DFT results

Within PBEsol, Zr3IrCu2Zn3 [P-62m] is found to have an elastic stiffness constant C33 of 159.8 GPa, an elastic stiffness constant C44 of 65.22 GPa, an isotropic Poisson ratio (VRH) of 0.317, a polycrystalline longitudinal sound velocity of 4.915 km/s, a polycrystalline transverse sound velocity of 2.546 km/s and a Debye temperature derived from elastic moduli of 337.9 K.
Y4C2SbAs [#187] was studied in PBEsol, where its elastic stiffness constant C33 equals 183.9 GPa, its elastic stiffness constant C44 equals 60.36 GPa, its isotropic Poisson ratio (VRH) equals 0.283, its polycrystalline longitudinal sound velocity equals 5.223 km/s, its polycrystalline transverse sound velocity equals 2.875 km/s and its Debye temperature derived from elastic moduli equals 348.2 K.